DFT results

Q: What does r2SCAN on r2SCAN+rVV10 geometries give for a surface Mo atom (bonded to 10 Mo, and to C of the adsorbate; 0.1 Å above the adsorbate-free surface's top heavy atom; one of 2 alike) beside intact adsorbed SiMe3(NHSiMe3) on adsorbate-free Mo(110) (adsorbate coverage of 0.89 per nm²)?
A: The Bader charge of Mo (ground state) is 0.06 e and the Bader charge of Mo (with the core hole, counting its charge) is -0.37 e.

Task: estimate the HSE06 result for Al on S's site in free-standing monolayer 2H-WS2 (remark: such sites, shapes and spins missed their lab check).
Answer: net spin moment (charge +1) 0.0 μB, distance from the Al atom to its nearest neighbour, W (charge +1) 3.19 Å, Bader charge of the Al atom (charge +1) 0.71 e, net spin moment (charge 0) 3 μB, distance from the Al atom to its nearest neighbour, W (charge 0) 2.74 Å and Bader charge of the Al atom (charge 0) 0.93 e

Task: estimate the RPBE on rescaled r2SCAN geometries result for the Al_Cu–Mn_Cu defect pair in copper (Cu) (Fm-3m) (supercell, N_sites = 108) (remark: not checked against measurements; only an order of magnitude, with no vibrational entropy).
Answer: log10 of the equilibrium pairing constant (the pairs' concentration over the product of the lone atoms', all per host atom, in dilute solution at 100 °C) 1.6 and log10 of the equilibrium pairing constant (the pairs' concentration over the product of the lone atoms', all per host atom, in dilute solution at 400 °C) 1.6

Task: estimate the rev-vdW-DF2 result for an interstitial H atom beneath the Mo3Si(110) surface with Si termination (energetically most favourable site 2.15–4.3 Å into the slab, at 1.5 H atoms per square nanometre).
Answer: largest displacement of a host atom 0.09 Å and strain energy of the host lattice 0.22 eV

Q: What does ωB97M-V//ωB97X-D3(BJ) give for dissociative electron attachment to gas-phase Fe(C4H6)(CO)2 producing Fe(C4H6)(CO)⁻ and CO (ligand: butadiene) (remark: not checked against measurements; a ground state's spin is unsure)?
A: The thermochemical threshold energy at 0 K is 0.29 eV.

Q: What does HSE06-D3(BJ)//r2SCAN+rVV10 give for the reaction SiH4(g) + H* → SiH3* + H2(g) (exchange with a surface group; the two bonds swap partners) at a surface Ge atom next to Si on H-covered Si(001)-2×1 (2.36 nm² cell) (remark: not checked against measurements)?
A: The activation barrier (from the adsorbed state) is 2.35 eV, the transition-state energy (relative to the separated reactants) is 2.05 eV, the reverse barrier (from the adsorbed products) is 2.49 eV and the overall barrier (largest rise from any state to a later one, desorption included) is 2.35 eV.

Task: estimate the HSE06 result for Ge at the Hf position in 1T-hafnium disulphide (remark: a charge may not be stable).
Answer: transition level above valence band (+2/0) 0.10 eV, transition level below conduction band (+2/0) 1.74 eV, transition level above valence band (0/-1) 1.20 eV, transition level below conduction band (0/-1) 0.63 eV, transition level above valence band (-1/-2) 1.25 eV and transition level below conduction band (-1/-2) 0.59 eV

Task: estimate the HSE06 on r2SCAN+rVV10 geometries result for vacancy-compensated Ca-doped HfO2 in the antipolar Pbca structure, 3.12% Ca on cation sites, 1.56% V_O on O sites (polar-phase (001) in-plane lattice, ε_∥ = +2%, this phase in its lowest-energy epitaxial orientation, single quasirandom Hf31CaO63 supercell) (remark: not checked against measurements).
Answer: computed band gap (counting any defect levels) 5.8 eV

Q: What does rev-vdW-DF2 on r2SCAN+rVV10 geometries give for one F atom on free-standing graphene with a six-atom hole (one ring) whose 6 rim atoms each carry one H (remark: r2SCAN+rVV10 missed the one such barrier measured; the top is no saddle, but the path's highest minimum; only between two bound sites, not for getting free; partly strain, at r2SCAN+rVV10's lattice constant)?
A: The barrier to pass through the sheet from where it lands is 0.00 eV.

Q: What does transition-state theory on CCSD(T)//PBE0-D3(BJ) give for the gas-phase reaction SiH2(NHtBu)2 + NH3 → SiH(NH2)(NHtBu)2 + H2 (remark: not checked against measurements; the barrier from the reactants' complex may be much higher)?
A: The log10 of the rate per molecule in s⁻¹ under 100 Pa of the co-reactant (200 °C) is -14.2, the log10 of the rate per molecule in s⁻¹ under 100 Pa of the co-reactant (300 °C) is -11.5 and the log10 of the rate per molecule in s⁻¹ under 100 Pa of the co-reactant (400 °C) is -9.5.

Q: What does r2SCAN give for S on Ge's site next to interstitial O in diamond-cubic Ge (Fd-3m) (at the measured lattice, charge 0, C1 symmetry, local vibrational mode: the 3rd highest of 4, mainly a stretch of Ge-S)?
A: The harmonic wavenumber is 357 cm-1, the harmonic wavenumber (64-site cell, one k-point) is 353 cm-1 and the harmonic wavenumber (³⁴S in place of ³²S at the defect's S) is 348 cm-1.

Q: What does LAK on r2SCAN geometries give for a Ga atom (with a share of the trapped electrons; neighbours O at 1.85, 1.87 and 1.90 Å; nearest metal In at 2.79 Å; 1.66 Å from the defect) at an O vacancy holding one H (charge -1; as H on metal; the missing O was bonded to 4 In; nearest metals Ga at 1.7 Å, In at 1.7 Å, In at 1.8 Å, In at 3.2 Å and Zn at 3.6 Å) in amorphous oxide with a metal composition of In:Ga:Zn = 4:1:1 (remark: such values missed their lab check; a learned potential made the glass; it may ionize in a larger cell; metals trap two of the electrons, and in HSE06 such forms are almost never as stable as charge +1; the sign means little, as η is near 1)?
A: The quadrupole coupling C_Q of ⁷¹Ga is -10.2 MHz and the field-gradient asymmetry η is 0.93.